| Compound | Symmetry | Case | Functional | Remark | Theoretical Kane energy EP of the lowest direct interband transition [eV] |
|---|---|---|---|---|---|
| GeSeS | Pmm2, no. 25 | gap: HSE06, wavelength: 589, thickness: 500 | r2SCAN+rVV10 | - | 0.00 |
| zirconium tantalum nitride ZrTaN3 | Pnma, no. 62 | gap: HSE06, wavelength: 589, thickness: 500 | DFT (r2SCAN) | - | 0.51 |
| sodium calcium arsenide NaCa4As3 | P1, no. 1 | gap: HSE06, wavelength: 589, thickness: 500 | DFT (r2SCAN) | - | 1.44 |
| barium bismuth hydride Ba2BiH | P4/nmm, no. 129 | gap: HSE06, wavelength: 589, thickness: 500 | r2SCAN+rVV10 | - | 1.47 |
| potassium praseodymium sulfide K3PrS3 | R3c, no. 161 | gap: HSE06, wavelength: 589, thickness: 500 | DFT (PBE) | 4f levels left out | 1.18 |
| TaI2Cl2 | Immm, no. 71 | gap: G0W0, wavelength: 450, thickness: 500 | r2SCAN+rVV10 | - | 0.04 |
| zirconium iron nickel antimonide Zr2FeNiSb2 | I-42d, no. 122 | gap: HSE06, wavelength: 589, thickness: 500 | r2SCAN+rVV10 | - | 0.00 |
| BaB2O3F2 | P31m | gap: HSE06, wavelength: 589, thickness: 500 | DFT (r2SCAN) | - | 0.06 |
| silver molybdenum oxide Ag2MoO4 | Fd-3m, no. 227 | gap: HSE06, wavelength: 589, thickness: 500 | r2SCAN+rVV10 | - | 0.00 |
| B-type Tb2O3 | - | gap: HSE06, wavelength: 589, thickness: 500 | DFT (PBE) | 4f levels left out | 0.02 |
| ordered CsIn0.5Ga0.5H2 | P21/m, no. 11 | gap: HSE06, wavelength: 589, thickness: 500 | DFT (r2SCAN) | - | 1.93 |
| AlBi2Te2Br5 | P-1, no. 2 | gap: HSE06, wavelength: 589, thickness: 500 | r2SCAN+D4 | - | 0.62 |
| potassium zinc phosphide KZnP | P63/mmc, no. 194 | gap: HSE06, wavelength: 589, thickness: 500 | DFT (r2SCAN) | - | 6.16 |
| Bi2MgSe4 | R-3m | gap: HSE06, wavelength: 589, thickness: 500 | r2SCAN+rVV10 | - | 0.72 |
| lithium gold sulfide Li3AuS2 | P42/mcm, no. 132 | gap: HSE06, wavelength: 1550, thickness: 500 | DFT (r2SCAN) | - | 0.49 |
| SrTiF5 | C2/c | gap: HSE06, wavelength: 589, thickness: 500 | DFT (r2SCAN) | - | 0.00 |
| EuSO4 | I41/a | gap: HSE06, wavelength: 589, thickness: 500 | DFT (r2SCAN) | - | 0.00 |
| RbNiSe2H | P21/m, no. 11 | gap: HSE06, wavelength: 510, thickness: 500 | r2SCAN+rVV10 | - | 0.00 |
| potassium phosphide K3P | P63/mmc, no. 194 | gap: G0W0, wavelength: 589, thickness: 500 | r2SCAN+rVV10 | - | 1.33 |
| potassium calcium yttrium selenide K3Ca2Y3Se8 | Pm, no. 6 | gap: HSE06, wavelength: 589, thickness: 500 | r2SCAN+rVV10 | - | 0.00 |
| barium lanthanum indium selenide Ba2LaInSe5 | Cmc21, no. 36 | gap: HSE06, wavelength: 589, thickness: 500 | r2SCAN+rVV10 | - | 1.00 |
| BaHgC2O6 | P21/c, no. 14 | gap: HSE06, wavelength: 589, thickness: 500 | DFT (r2SCAN) | - | 0.01 |
| ordered Ge0.5Si0.5P | R3m, no. 160 | gap: HSE06, wavelength: 589, thickness: 500 | DFT (r2SCAN) | - | 0.45 |
| lithium tantalum molybdenum oxide LiTaMoO6 | P21212, no. 18 | gap: HSE06, wavelength: 589, thickness: 500 | r2SCAN+rVV10 | - | 0.32 |